Crystal & Space group & System & Functional & Remark & Result \\
\hline
Rb$_2$PdF$_5$ & P4/mmm, tetragonal & pressure: 7.5 GPa & PET-MAD-S 1.6 (machine-learned potential) & - & lowest optical phonon at the zone centre (negative if imaginary) 83.46 cm⁻¹ \\
In4AlAs2P3 & Imm2 & - & LDA & - & mean electron effective mass 0.04 electron masses \\
Al$_4$As$_3$Sb & Pmm2, orthorhombic & - & r2SCAN & - & formation energy -0.5 eV per atom \\
Al$_4$SnO$_8$ & C2/m, monoclinic & - & r2SCAN & without LO-TO splitting & highest zone-center phonon frequency 873 cm⁻¹ \\